Computed values

| formula | case | theory | remark | result |
|---|---|---|---|---|
| Si | fluorine–indium defect pair (F_{i}–In_{Si}), charge 0, atom: Si with 1 F at 1.65 Å and 3 Si at 2.33 Å, 1.7 Å from the defect | PBEsol ΔSCF on r2SCAN geometries | such values missed their lab check; one k-point can split like atoms by about 0.3 eV; the frozen core may make Si's shifts 10 to 20% too large | Si 2p core-level binding energy shift from the defect-free crystal 0.93 eV |
| hydroxylated m-HfO2(-111) (2.3 terminal OH nm⁻², 2.3 bridging OH nm⁻²) | reaction O-H* + O-MoO2Cl* → (O)2MoO2* + HCl (later ligand exchange; following O-H* + MoO2Cl2 → O-MoO2Cl* + HCl; the grafted Mo is bonded to two O of the surface), surface supercell of 1.31 nm² | ωB97M-V//r2SCAN+rVV10 | not checked against measurements | energy of reaction to the separated products 1.89 eV; energy of reaction to the separated products, best of the sites examined 1.58 eV; reaction energy ΔE before by-product desorption, products adsorbed 2.93 eV |